DFT results

orthorhombic CrZrP [Pnma, #62] by HSE06 -> D(E) averaged from about 0.4 eV below to about 0.4 eV above EF 0.253 states/eV per atom, largest atomic spin magnetic moment 3.266 μ_B
trigonal Sn3Fe2La9 [P-3m1, #164] by vdW-DF-cx -> D(E) averaged from about 0.4 eV below to about 0.4 eV above EF 0.775 states/eV per atom
monoclinic Sn3TiS4Te4 [C2, #5], biaxial ε∥ = +1.5%, (100) plane by GGA-PBEsol -> D(E) averaged from about 0.4 eV below to about 0.4 eV above EF 0.416 states/eV per atom, energy relative to the unstrained structure 1.100 meV atom⁻¹, average in-plane normal stress (+ tensile, − compressive) 0.432 GPa
HfZr2Pt4Ge4 [Immm], at 8 GPa by rev-vdW-DF2 (remark: doubtful: the average over energy may be far from the value at the Fermi level itself, and can even change the other way) -> D(E) averaged from about 0.4 eV below to about 0.4 eV above EF 0.342 states/eV per atom